First-principles data

When CoAg [P-6m2] is calculated with PET-OMat-S (machine-learned potential), the bulk modulus is 125 GPa.
We ran MACE-MPA-0 (machine-learned potential) on Cd2Zn4S3Te2Se [Cm] and found that its bulk modulus is 46 GPa.